Calculated properties

| Crystal | Symmetry | Case | Theory | Remark | Result | expt. |
|---|---|---|---|---|---|---|
| orthorhombic intermetallic Ag5Al4 | Immm, No. 71 | -2.4% equibiaxial strain in (010) | rMS-RPBEl | - | mean density of states in a window of roughly ±0.2 eV centred on EF 0.319 states/eV per atom | - |
| tetragonal intermetallic Ba3ScPt4 | P4/mmm, No. 123 | - | SevenNet-0 (machine-learned potential) | - | heat of formation -0.78 eV per atom | - |
| trigonal GeSe10W4 | P-3m1, No. 164 | fixed HfW4Se10 cell | MGGAC | - | mean density of states in a window of roughly ±0.4 eV centred on EF 0.408 states/eV per atom | - |
| monoclinic aluminium monotelluride | C2/m, No. 12 | - | DFT (LDA) | - | mean atomic volume 29.5 Å3/atom | - |
| trigonal Sr2YO3 (strontium yttrium oxide) | P-3m1, No. 164 | P-3m1 chemical order, 33% hetero-pairs | DFT-r2SCAN | - | mean density of states in a window of roughly ±0.4 eV centred on EF 0.226 states/eV per atom | - |
| hexagonal ferrous sulfide | P-6m2, No. 187 | fixed TiS cell | DFT-r2SCAN | doubtful | incompressibility 95 GPa | unstrained FeS (troilite, P-62c): bulk modulus 82 GPa (single crystal, diamond-anvil XRD) |
| monoclinic Cu4ZrSnTe6 (copper zirconium tin telluride) | Cm, No. 8 | - | rSCAN | - | computed band gap Eg 0.00 eV | - |
| tetragonal Sr2Cu2BiSb (strontium copper bismuth antimonide) | P-4m2, No. 115 | - | SevenNet-0 (machine-learned potential) | - | lowest zone-centre optic mode frequency (negative when imaginary) -33.91 cm-1 | - |
| monoclinic CN5O2Rb | Cc, No. 9 | - | SevenNet-0 (machine-learned potential) | - | heat of formation -0.21 eV per atom | - |
| orthorhombic Cs3NaTe4 (cesium sodium telluride) | Immm, No. 71 | -1.6% [001] uniaxial strain | DFT-r2SCAN | - | computed band gap Eg 0.51 eV | - |
| orthorhombic TiIrSi (titanium iridium silicide) | Pnma, No. 62 | +1% [001] uniaxial strain | optB88-vdW | - | mean density of states in a window of roughly ±0.4 eV centred on EF 0.662 states/eV per atom | - |
| MnPt4Cu3 | Pmmm | - | DFT-PBEsol | - | computed band gap Eg 0.00 eV | - |
| monoclinic cadmium silicon diarsenide | Cm, No. 8 | - | MS-B86bl | doubtful: it includes the strain energy of another functional's geometry | ΔE relative to the I-42d configuration 184.1 meV/atom | - |
| tetragonal intermetallic MnPt2 | I4_1/amd, No. 141 | - | OFR2 | - | mean density of states in a window of roughly ±0.4 eV centred on EF 0.596 states/eV per atom; largest local spin magnetic moment μ_spin 3.783 Bohr magnetons | - |
| trigonal Ag2C2O6Pb | P-3, No. 147 | fixed CaAg2C2O6 cell | SCAN | - | harmonic mean of the directional hole effective masses 3.471 m_0 | - |
| Hf2NbSi2Ge | Cmmm | - | r2SCAN+SOC | - | heat of formation -0.40 eV per atom | - |